DFT results

We ran DFT-HSE06 on the H–vacancy complex (H_{i}–v_{O}) in monoclinic ZrO2 (charge -2, spin 1/2, on the O site with 4 Zr at a mean 2.21 Å, about C1 symmetry, nucleus: Zr with 1 H at 2.07 Å and 6 O at 2.07 to 2.31 Å, 3.27 Å from the atom with the most spin) (remark: hardly checked against measurements for such a metal; much of the isotropic part may be the PAW potential's error; the isotropic part is numerically unsure by about 3 MHz; the orbital term is left out, and may be large; the isotropic part lacks core polarization) and found that its ⁹¹Zr Fermi contact term A_iso is 0.66 MHz.